threefold-coordinated Ge atom with one dangling bond and three Ge neighbours, near the interface between GeO<sub>2</sub> and Ge(001), 1.5 Å into the Ge from interface 2, total charge 0, reaction: Ge-H + H′2 → Ge-H′ + HH′; HISS (remark: one path at one site in one model; more than one step, with one saddle converged; not checked against measurements); energy of the activated complex (ref. charge-neutral passivated site alone and free H<sub>2</sub>) 2.45 eV